Simulation summary

formula	symmetry	system	functional	single-crystal elastic constant C44 [GPa]	ν$_{VRH}$	polycrystalline longitudinal sound velocity [km s⁻¹]	shear sound speed (polycrystalline) [km s⁻¹]	elastic-constant Debye temperature T$_{D}$ [K]
PbGe3	P-4m2	on the lattice of SnGe3	DFT (LDA)	45.96	0.265	4.030	2.279	259.7